| compound | space group | case | method | remark | result |
|---|---|---|---|---|---|
| a-Si$_3$N$_4$ with NH$_2$ and NH surface densities of 4.3 and 4.3 nm⁻² | - | band of the antisymmetric N-H stretch of hydrogen-bonded NH2 bonded to Si (one mode per cell) at the reacting site after the step N-H* + HfCl4 → N-HfCl3* + HCl, 1.2 nm² supercell | r2SCAN+rVV10 | such values missed their lab check in r2SCAN+rVV10; one small patch, and a learned potential made the glass; the product may have lower forms; rough for a hydrogen-bonded group | band position with Morse anharmonic correction 3458 cm-1 |
| hexagonal Ti | P6$_3$/mmc | isolated 0.76 nm thick (10-10) slab, 6-atomic-layer slab, Ti termination on both sides, each cut 0.85 Å above the adjacent layer, 300 K, current ∥ [0001] | RPBE on rescaled r2SCAN geometries | not checked against measurements; a lower magnetic state may have been missed; the relaxation wasn't fully converged; functionals differ widely on its moments | ballistic electrical conductance per unit width with a rigid -0.2 eV shift of the Fermi level 3.98 G₀/nm; ballistic electrical conductance per unit width with a rigid -0.1 eV shift of the Fermi level 5.17 G₀/nm; ballistic electrical conductance per unit width with a rigid +0.1 eV shift of the Fermi level 7.50 G₀/nm; ballistic electrical conductance per unit width with a rigid +0.2 eV shift of the Fermi level 8.38 G₀/nm |
| amorphous In-Ga-Zn oxide (In:Ga:Zn = 2:1:3) | - | O atom (neighbours Zn at 1.90 Å (which has 4 O), In at 2.08 Å (5 O), In at 2.15 Å (6 O), In at 2.28 Å (6 O)), defect-free, quenched sample 3, 1 eV broadening, energy scale calibrated to ZnO's measured peak | LAK with a full core hole on r2SCAN geometries | such values missed their lab check; a learned potential made the glass | O K-edge XAS peak position (5th of 5 peaks) 546.0 eV |
| Bi-doped ZnO (P63mc, 2.78% of Zn sites substituted, 1.2×10²¹ cm⁻³) | - | without spin-orbit coupling, periodic arrangement of neutral dopant atoms, undoped bulk r2SCAN cell dimensions | r2SCAN | not checked against measurements | Fermi energy measured from the bottom of the conduction band 0.907 eV |
| GaN | - | zinc substituting for gallium next to cadmium substituting for gallium (Zn$_{\mathrm{Ga}}$–Cd$_{\mathrm{Ga}}$), charge 0, spin 1, about C1 symmetry, nucleus: Ga with 4 N at 1.93 to 1.95 Å, 1.93 Å from the atom with the most spin, mean of 2 alike | DD-PBE0 on HSE06 geometries | the sign means little, as η is near 1 | ⁶⁹Ga quadrupole coupling constant -6.16 MHz |
| RuO$_2$(110)-supported Sn_4 cluster (bare support) | - | most favorable adsorption geometry found, cluster unreacted with the surface | r2SCAN+rVV10 | this method missed its lab check; the slab's magnetism may be an artefact | cluster binding energy per atom vs. separated adatoms on the surface (positive = bound) -0.29 eV; E$_{detach}$ (one atom to an isolated adatom) -0.41 eV; per-atom atomization energy of the supported cluster, to free atoms and the bare surface 3.95 eV |
| amorphous SiO2 with 4.1 OH per nm² | - | reaction O-H* + O-Ti(C5Me5)(OMe)2* → (O)2Ti(C5Me5)(OMe)* + MeOH (later ligand exchange; following O-H* + Ti(C5Me5)(OMe)3 → O-Ti(C5Me5)(OMe)2* + MeOH; the grafted Ti is bonded to one O of the surface), 1.45 nm² cell | r2SCAN+rVV10 | one patch of a glass that a learned potential made | TS bond length of the new H-O bond 1.05 angstrom; TS bond length of the new Ti-O bond 2.56 angstrom; TS bond length of the scissile O-H bond 1.43 angstrom; TS bond length of the scissile Ti-O bond 2.10 angstrom |
| (Mg, Zr) co-doped layered hexagonal AlN with 8.33% Mg and 8.33% Zr on the cation sites, layers held flat | - | lattice-matched in plane to wurtzite (0001), biaxially strained by -2%, one SQS supercell (Al$_{40}$Mg$_4$Zr$_4$N$_{48}$) | LDA | not checked against measurements | energy relative to the wurtzite film 445.7 meV per formula unit |
| single Co adatom on the Ta(110) surface whose outermost layer is one-quarter Ge | - | - | RPBE | not checked against measurements; a lower route may have been missed; a lower site may have been missed; the adatom is metastable, as it's lower once it enters or rearranges the surface; it may sink or react before it hops; probably depends on the cell's size; the clean slab's structure differs between functionals; the added element's arrangement is assumed | E$_a$ for hopping along the fast-diffusion direction 0.843 eV |
| baddeleyite-type HfO$_2$ | - | yttrium substituting for hafnium next to niobium substituting for hafnium (Y$_{\mathrm{Hf}}$–Nb$_{\mathrm{Hf}}$), charge +1, spin 1/2, about C1 symmetry, nucleus: Hf with 7 O at 2.06 to 2.18 Å, 2.16 Å from the atom with the most spin | PBEsol on HSE06 geometries | the isotropic part lacks core polarization | ¹⁷⁷Hf Fermi contact hyperfine interaction -12.0 MHz; dipolar ¹⁷⁷Hf hyperfine coupling constant T (A∥ = a$_{iso}$ + 2T) -0.29 MHz |
| O vacancy near the interface between amorphous HfO$_2$ and monolayer WS$_2$, HfO$_2$ on top | - | 3.0 Å from interface 2 in a-HfO$_2$, coordinated by 4 Hf | r2SCAN+rVV10 | one site in one model; one charge is only metastable; a nearby site is lower; a lower state of another sort isn't counted; a lower structure may be missing; the same calculation in HSE06 missed its lab check | defect level (+2/+1) above the valence band edge of monolayer WS$_2$ 1.86 eV |
| the aqueous cleavage of the Si-Si bond of Si(SiH3)(OH)2-SiH3 (a cluster model of silicon) by water | - | no further explicit waters, etchant at 1 mol/L, direct path with no adduct | PBE0-D3(BJ)/SMD//B3LYP-D4 | this method missed its lab check | relative Gibbs energy of the pre-reactive complex (25 °C, separated reactants as zero) 3.1 kJ/mol; ΔG(TS) relative to separated reactants (Si–O formation, Si–Si scission, H transfer, 25 °C) 137.6 kJ/mol; Gibbs energy ΔG of the post-reactive complex relative to the reactants at infinite separation (25 °C) -81.3 kJ/mol |
| amorphous form of Ga$_2$O$_3$ | - | O atom (bonded to 3 Ga; 2.73 Å from the defect) at interstitial H (charge -1; as a hydroxyl; nearest metals Ga at 2.5 Å, Ga at 2.6 Å, Ga at 3.1 Å, Ga at 3.1 Å and Ga at 3.2 Å) | HSE06 on r2SCAN geometries | such values missed their lab check; a learned potential made the glass; metals trap two of the electrons; includes a lasting rearrangement of the glass; the sign means little, as η is near 1 | oxygen-17 quadrupolar coupling C_Q 4.89 MHz |
| hydroxylated m-ZrO$_2$(-111) at a bridging OH coverage of 4.5 nm⁻² | - | surface Zr atom (bonded to 6 O, and to N of the adsorbate; 1.1 Å below the adsorbate-free surface's top heavy atom) beside the adsorbed product of the step O-H* + Ta(NtBu)(NEt2)3 → O-Ta(NtBu)(NEt2)2* + HNEt2, adsorbate coverage of 0.75 per nm² | PBEsol ΔSCF on r2SCAN+rVV10 geometries | its lab check passed, but had no case like this; its calibration, in a metal, may not carry over; the product may have lower forms; less sure for a transition metal in a compound | BE(Zr 3d5/2) relative to E$_{vac}$ of the surface prior to adsorption (single-line experimental calibration) 185.78 eV |
| amorphous In-Zn oxide (In:Zn = 2:1) | - | In atom (bonded to 6 O at 2.06 to 2.33 Å) (the lower in coupling of 2 such), defect-free, quenched sample 6 | LAK on r2SCAN geometries | such values missed their lab check, which had only other elements; a learned potential made the glass | ¹¹⁵In NMR quadrupolar coupling parameter C_Q -236 MHz |
| ZrHfO$_4$ | Cmmm | lanthanum substituting for zirconium (La$_{\mathrm{Zr}}$) | r2SCAN | - | number of unpaired spins in charge state +1 0.0 |
| 4H-SiC | - | fluorine interstitial next to a silicon vacancy (F$_{\mathrm{i}}$–V$_{\mathrm{Si}}$), Si(k) site, total magnetization 2 μ_B (q = -1) and 1 μ_B (q = -2) | DD-r2SCAN | the spin is unsure; from an extrapolated curve; such barriers missed their lab check, and real ones can be far lower | electron capture barrier E$_b$ (classical, CCD, initial charge state q = -1) 0.05 eV |
| reaction of H$_3$PO$_4$ with SiF$_3$–N(CH$_3$)SiH$_3$ (model compound for SiCN) that cleaves the Si–N linkage in aqueous solution | - | 3 additional explicit water molecules, 1 M etchant, associative mechanism | ωB97M-V/SMD//B3LYP-D4 | this method missed its lab check | relative Gibbs energy of the pre-reactive complex (25 °C, separated reactants as zero) 30.1 kJ/mol; ΔG$_{TS1}$ relative to the sum of the isolated reactants (Si–O bond making, T = 25 °C) 35.5 kJ/mol; relative Gibbs energy of intermediate 1 (adduct, 25 °C, separated reactants = 0) 18.1 kJ/mol; relative Gibbs energy of TS2 (hydrogen transfer, 25 °C, separated reactants as zero) 32.7 kJ/mol; ΔG of the second intermediate vs. separated reactants (adduct, 25 °C) -15.0 kJ/mol; ΔG(isolated reactants → TS3) at 25 °C with the Si-O bond forming in TS3 7.4 kJ/mol |
| Si(100)-(2×1):H,OH with one of each on every dimer and all OH along the same edge of the row | - | N atom (in a molecule with no bond to the surface; bonded to C and N; accepting an H bond from O) of intact adsorbed 1,2,4-triazole, adsorbate coverage of 0.85 per nm² | HSE06 ΔSCF on r2SCAN+rVV10 geometries | not checked against measurements; the surface is metastable, as it has a lower form | core-level N 1s binding-energy shift (relative to N bonded to C and N in gaseous triazole) -1.18 eV |
| alpha-Al2O3 | R-3c | W on Al's site, net spin 1 μB at charge +2 and 2 μB at charge +1 | r2SCAN | a lower state was found; such values missed their lab check | PL FWHM (0 K, electron capture, initial charge +2) 0.74 eV; full width at half maximum of the emission band at 0 K for hole capture at charge +1 0.69 eV |
| (111)-oriented CuO with a clean surface | - | reaction CuCl2(NH3)* + NH3(g) → CuCl2(NH3)2* at a top Cu atom (originally bonded to 3 O), surface unit cell of 1.39 nm² | HSE06-D3(BJ)//r2SCAN+rVV10 | not checked against measurements; a state may be metastable; an electron also moves, which the equation doesn't show; another spin state is close in energy; r2SCAN+rVV10 distorts this crystal's cell | reaction energy of ligand uptake -0.81 eV |
| cubic RuSi | Pm-3m | cadmium diffusing by the vacancy mechanism, occupying the Si lattice site, associated with a missing Si atom | PBEsol on r2SCAN geometries | not checked against measurements; activation energies built on it missed their lab check | 3D migration barrier 2.21 eV; peak energy of the highest impurity–vacancy exchange step, measured from the most strongly bound impurity–vacancy pair 2.21 eV |
| a single Hf adatom on bare WC(0001), ending in W | - | - | RPBE | the same calculation in r2SCAN+rVV10 missed its lab check on barriers | E$_a$ for hopping along the fast-diffusion direction 0.167 eV |
| amorphous In-Zn-O with In:Zn = 1:2 | - | O atom (bonded to 1 In and 3 Zn; to 2 In and 2 Zn without the defect; 3.45 Å from the defect) at an O vacancy (charge +2; the missing O was bonded to 1 In and 3 Zn; nearest metals Zn at 1.6 Å, Zn at 2.2 Å, Zn at 2.2 Å, In at 3.2 Å and In at 3.3 Å) | r2SCAN | not checked against measurements; a learned potential made the glass; includes a lasting rearrangement of the glass; without the cell's charged background, about 0.2 eV higher per unit of positive charge; with the core hole its sign may differ | O 1s BE shift (initial state only) vs. mean O BE of the defect-free film -0.16 eV; O 1s binding energy shift in the initial-state approximation, relative to the same atom without the defect -0.04 eV |
| the gas-phase protolysis InFI2 + HI → InI3 + HF | - | - | PBE0-D3(BJ)//ωB97X-D3(BJ) | - | ΔH$_{rxn}$ at 298 K -87.9 kJ/mol |
| NH$_2$ on Rh(211) at an initial Cp coverage of 1.7 nm⁻² | - | 1.78 nm² surface supercell | RPBE//rev-vdW-DF2 | the same calculation in rev-vdW-DF2 missed its lab check on clean surfaces; the search may have missed a lower arrangement of the layer | formation energy relative to NH$_3$(g) and H$_2$(g) -0.43 eV |
| hydroxyl-terminated wurtzite ZnO(0001) with bridging OH at a surface density of 5.6 nm⁻² | - | C atom (in CHO; bonded to H and O, and to O of the surface) of reacted HCOOH (split into OH (on Zn) and CHO (on O and Zn)), adsorbate coverage of 0.92 per nm² | r2SCAN+rVV10 | the slab has an unscreened polarization field; other products may be lower | C-H bond distance 1.11 angstrom; C-O bond distance 1.24 angstrom; C–O bond length to the surface 1.27 angstrom; z coordinate relative to the highest non-hydrogen atom of the slab without adsorbate 1.3 angstrom |
| Ge-doped ZnO (P63mc, 2.78% of Zn sites substituted, 1.2×10²¹ cm⁻³) | - | neutral dopants in a periodic supercell, lattice constants fixed at the undoped r2SCAN values, 3m site symmetry, without SOC | LAK on r2SCAN geometries | not checked against measurements; another form is close in energy, and other methods may prefer it | rigid-band E$_F$ − E$_{CBM}$ of the pure host at equal electron concentration 1.645 eV; Fermi-level density of states N(E$_F$) for the same number of electrons in rigid host bands 3.1e+21 per eV per cm³ |
| wurtzite CdSe | - | beryllium substituting for cadmium (Be$_{\mathrm{Cd}}$) | r2SCAN+rVV10 | - | net atomic charge of Be from Bader analysis, defect charge state 0 1.64 e |
| Si$_{0.5}$Ge$_{0.5}$(100)(2×1) with one F per dimer atom | - | etch step (*Si)SiF3 + F2(g) → *SiF + SiF4(g) (F2 breaking the last Si-Si back bond; once the site has reacted with 2 F2), initial bond lengths of one Si at the site: Si–F 1.56, 1.59 and 1.60 Å, Si–Si 2.34 Å, 1.22 nm² surface cell | HSE06-D3(BJ)//r2SCAN+rVV10 | not checked against measurements; one random arrangement of the alloy | binding energy of the reactant on the surface before reaction (negative if bound) -0.04 eV |
| the reaction Ir(EtCp)(cod)* → Ir(EtCp)* + cod* on Ir(111) precovered with 3.7 CO per nm² | - | 1.61 nm² cell, cod: 1,5-cyclooctadiene | harmonic transition-state theory on r2SCAN+rVV10//rev-vdW-DF2 | the same calculation in rev-vdW-DF2 missed its lab check on clean surfaces' barriers; the barrier may be too high, as the path starts above the reactants' lowest state; a lower path, on which other bonds change too, may exist; DFT didn't follow the whole path; may be too fast, as any rise to the separated fragments isn't counted | log10 of the forward rate constant in s⁻¹ at 200 °C -4.9; log10 of the forward rate constant in s⁻¹ at 300 °C -1.7; log10 of the forward rate constant in s⁻¹ at 400 °C 0.6; log10 of the reactive sticking probability at 300 °C, assuming no blocking by the layer -4.2 |
| PH$_3$ on an initially clean (110) surface of InAs | - | molecular adsorbate, areal density 0.64 nm⁻² | r2SCAN+rVV10 | - | slab deformation energy 0.06 eV; adsorbate preparation energy 0.08 eV; ΔE$_{int}$ of the deformed adsorbate and slab -0.84 eV; nonlocal dispersion contribution to the adsorption energy -0.16 eV; ZPE change on adsorption 0.06 eV; maximum adsorbate vibrational wavenumber (harmonic approximation) 2461 cm-1 |